First-principles data

[r²SCAN+SOC] Mg6NiPtPd4 (I4/mmm), +1.6% uniaxial strain along [001], other dimensions held: N(E) within ~0.4 eV of EF = 0.291 states/eV per atom
[DFT (PBEsol)] MgCd2Nd (Fm-3m): N(E) within ~0.4 eV of EF = 1.796 states/eV per atom, spin polarization ratio near the Fermi energy = 76.14 %, maximum local spin moment = 3.339 Bohr magnetons, energy of mixing ΔE_mix (reference states: Mg3Nd and Cd3Nd, both in space group Fm-3m) = -84.93 meV atom⁻¹
[DFT (r2SCAN)] Mo2H (I4_1/amd), lattice parameters set to V2H values: N(E) within ~0.4 eV of EF = 0.637 states/eV per atom
[optB86b-vdW] VNbZrN3 (P-3m1): N(E) within ~0.4 eV of EF = 0.390 states/eV per atom
[DFT-LDA] A15 Mo3Ge (Pm-3n): N(E) within ~0.4 eV of EF = 0.466 states/eV per atom
[DFT (r2SCAN)] BiInY6CO (F-43m): N(E) within ~0.4 eV of EF = 0.608 states/eV per atom, largest normal-mode wavenumber at the simulation cell's Brillouin-zone center = 456.1 cm-1, energy of mixing ΔE_mix (reference states: Y6InBiO2 and Y6InBiC2, both in space group Fm-3m) = -24.91 meV atom⁻¹
[DFT (r2SCAN)] MoIr3 (P63/mmc): N(E) within ~0.4 eV of EF = 0.615 states/eV per atom
[hybrid DFT (HSE06)] RhTeS2 (C2/m): N(E) within ~0.4 eV of EF = 0.235 states/eV per atom
[BEEF-vdW] Mg2ScWO6 (C2/m): N(E) within ~0.4 eV of EF = 0.456 states/eV per atom
[r²SCAN+rVV10+SOC] Sn6STe5 (P-3m1), lattice parameters set to Pb6STe5 values (remark: doubtful): N(E) within ~0.4 eV of EF = 0.086 states/eV per atom
[DFT (PBEsol)] Ni3Pt6Co2Fe (C2/m): N(E) within ~0.4 eV of EF = 1.212 states/eV per atom, spin polarization ratio near the Fermi energy = -52.76 %, arithmetic mean of the Voigt and Reuss shear moduli = 112.1 GPa, VRH Young's modulus = 292.3 GPa, largest normal-mode wavenumber at the simulation cell's Brillouin-zone center = 248.7 cm-1, maximum local spin moment = 3.111 Bohr magnetons
[DFT (r2SCAN)] Ti2MgO4 (Fd-3m), uniaxial [001] strain of +2%: N(E) within ~0.4 eV of EF = 0.596 states/eV per atom, E_strain = 1.927 meV atom⁻¹, tension-positive uniaxial stress = 2.931 GPa